compound; theory; unrelaxed W_sep [J/m²]; vertical distance between the monolayer and the surface [Å]; work function Φ of the contact [eV]; vacuum level (VL) shift due to the added sheet [eV]
1L-PdS₂ contacted by Au(110); r2SCAN+rVV10; 0.835; 2.309; 5.011; -0.467
1L-h-BN contacted by VS₂; r2SCAN+rVV10; 0.294; 3.356; 5.671; -0.220